Computed values

Formula, Symmetry, Case, Method, Remark, Result
GaN, P63mc, "B4 structure, biaxial tension with εxx = εyy and σzz = 0, z ⊥ (10-10)", DFT-r2SCAN, past the first instability in r2SCAN, tension-positive in-plane direct stress along [-12-10] at the highest stress reached 34.7 GPa; in-plane normal stress perpendicular to [-12-10] at maximum stress (tension positive) 32.5 GPa; shortest Ga–N bond length at peak stress among bonds present in the unstrained crystal 1.94 Å; maximum Ga–N bond length at peak stress (bonds as defined in the unstrained crystal) 2.35 Å
gaseous Mo(allyl)3⁺, -, "singlet, cation of: tris(allyl)molybdenum", B2GP-PLYP-D3(BJ)//ωB97X-D3(BJ), a ground state's spin is unsure, singlet–triplet electronic energy gap (ET − ES) 0.30 eV